iridium ruthenium oxide (IrRuO$_4$) in P2$_1$/c, 1 + 1 superlattice
functional: r²SCAN
average DOS within approximately ±0.4 eV of the Fermi level: 0.555 states/eV per atom

NiRuAl3 in Cmme, 2 + 2 superlattice
functional: r²SCAN
average DOS within approximately ±0.4 eV of the Fermi level: 0.372 states/eV per atom

Y$_4$GePTe$_2$ in Cmmm
functional: rVV10
average DOS within approximately ±0.4 eV of the Fermi level: 0.288 states/eV per atom

Zr-Sn-Pt compound Zr$_2$SnPt in Amm2, 3 + 3 superlattice
functional: r²SCAN
average DOS within approximately ±0.4 eV of the Fermi level: 0.599 states/eV per atom

molybdenum boride (Mo$_2$B$_3$) in Cmcm
functional: r²SCAN
average DOS within approximately ±0.4 eV of the Fermi level: 0.405 states/eV per atom

niobium molybdenum arsenide (NbMoAs$_4$) in P2/c, 2 + 2 superlattice
functional: r²SCAN
average DOS within approximately ±0.4 eV of the Fermi level: 0.355 states/eV per atom

TaVPd in P4mm, 1 + 1 superlattice
functional: DFT-LDA
average DOS within approximately ±0.4 eV of the Fermi level: 0.958 states/eV per atom

Ce$_2$Se$_2$BrCl in P$\bar{4}$m2, 1 + 1 superlattice
functional: PBEsol+U
average DOS within approximately ±0.4 eV of the Fermi level: 0.927 states/eV per atom
spin polarisation near the Fermi level: 98.40 %
largest single-site spin moment (m$_{max}$): 0.972 μB